Computed values

formula & symmetry & method & remark & result \\
\hline
Cs3TlCo2Br8 & P-3m1 & r²SCAN+U+rVV10 shifted to the HSE06 gap & - & static refractive index n(0) 1.79; high-frequency relative permittivity 3.19; RI at 589 nm 1.83; Δn(λ → ∞) 0.058; birefringence at 589 nm 0.065; Vd 22 \\
PdPuO4 & P21/c & r²SCAN+U & - & atomic volume 13.4 A^3/atom \\
cubic AuNi3C & Pm-3m, No. 221 & r2SCAN & metallic, and in good metals electrons carry most of the heat & K/G 3.09; longitudinal sound velocity vL 5.24 km s⁻¹; S-wave velocity VS 2.49 km s⁻¹; mean sound speed 2.80 km s⁻¹; ΘD 375 K; theoretical minimum κL 1.1 W/(m·K) \\
orthorhombic PdHoAs & Pnma, No. 62 & r2SCAN & - & rigidity modulus 56.7 GPa; Young's modulus 147 GPa; Poisson's coefficient ν 0.29; crystallographic density Dx 10.1 g/cc; bulk modulus of elasticity 118 GPa; elastic anisotropy index Aᵁ 0.13 \\
Cr2IrC & P63/mmc & r2SCAN & - & Cr 3d PDOS at EF (states/eV/Cr atom) 0.86; Ir 5d PDOS at EF (states/eV/Ir atom) 0.62; C 2p PDOS at EF (states/eV/C atom) 0.18 \\
monoclinic Ni3La4C5 & C2/m, No. 12 & r2SCAN & - & E_f -0.32 eV atom⁻¹ \\
FrRb2PtO2 & Pnnm & r²SCAN+rVV10 & - & VB1–VB2 splitting in the spin channel of the VBM 0.00 eV \\
TaAgAu2 & P4/mmm & r2SCAN & - & EFG Vzz (Ta) 11.4 ×10²¹ V/m²; ηQ(Ta) 0.00; magnitude of the Ta quadrupole coupling constant 875 MHz; highest Ta NQR frequency 188 MHz; EFG Vzz (Ag) 1.92 ×10²¹ V/m²; ηQ(Ag) 0.00 \\
tetragonal Ga4Au8La & I4/mmm, No. 139 & r2SCAN & - & EFG Vzz (La) 1.88 ×10²¹ V/m²; ηQ(La) 0.00; magnitude of the La quadrupole coupling constant 9.37 MHz; highest La NQR frequency 2.01 MHz; EFG Vzz (Ga) -2.68 ×10²¹ V/m²; ηQ(Ga) 0.29 \\
hexagonal Al3PtRh2Zr3 & P-62m, No. 189 & r2SCAN & - & nearest-neighbour bond length d(Pt–Al) 2.56 Å; nearest-neighbour bond length d(Rh–Al) 2.68 Å; nearest-neighbour bond length d(Zr–Rh) 2.80 Å \\
monoclinic WP5O15 & P2_1/m, No. 11 & HSE06 & - & magnitude of the largest W magnetic moment within atomic spheres 0.42 μB \\
AmClF & P4/nmm & r2SCAN & - & americium 6d occupation number per atom 0.8; barycentre of the filled part of the Am 6d band referenced to the valence band edge Ev -6.72 eV; americium 5f occupation number per atom 7.0; barycentre of the filled part of the Am 5f band referenced to the valence band edge Ev -0.15 eV; chlorine 3p occupation number per atom 5.3; barycentre of the filled part of the Cl 3p band referenced to the valence band edge Ev -5.75 eV \\